Computed values

Formula & System & Method & Minimum adsorbate–surface N–Mo distance [angstrom] & Longest C-N bond length in the adsorbate [angstrom] & N–N bond length in the adsorbate [angstrom] \\
\hline
PF3-precovered Mo(110) (3.6 PF3 per nm²) with adsorbed (CH3)2NNH2 & 1.12 nm² cell & rev-vdW-DF2 & 2.25 & 1.49 & 1.49 \\